Calculated properties

Q: What does LAK on r²SCAN geometries give for a Zn atom (neighbours O at 1.94, 1.94 and 1.96 Å; nearest metal Zn at 2.94 Å; 2.03 Å from the defect) at an O vacancy (charge +1; the missing O was bonded to 4 Zn; nearest metals Zn at 1.5 Å, Zn at 2.0 Å, Zn at 2.0 Å, Zn at 2.9 Å and Zn at 3.5 Å) in amorphous Ga-Zn oxide (Ga:Zn = 1:5) (remark: a learned potential made the glass; this form is never the stable one in HSE06)?
A: The s contribution to the local spin moment in the PAW sphere is 0.019 electrons, the atomic p spin population (PAW sphere) is 0.028 electrons and the d component of the site-projected spin magnetisation (PAW sphere) is 0.010 electrons.

Task: estimate the DFT-r2SCAN result for an O atom (neighbours Ga at 1.91 Å (which has 4 O), In at 2.18 Å (5 O), In at 2.27 Å (6 O), In at 2.42 Å (4 O); 3.4 Å from the defect) at an O vacancy (charge +1; the missing O was bonded to 1 In and 2 Ga; nearest metals In at 2.1 Å, Ga at 2.3 Å, Ga at 2.4 Å, In at 3.1 Å and Ga at 3.5 Å) in amorphous In-Ga-O with In:Ga = 1:2 (remark: a learned potential made the glass; this form is never the stable one in HSE06).
Answer: s contribution to the local spin moment in the PAW sphere 0.008 electrons and atomic p spin population (PAW sphere) 0.051 electrons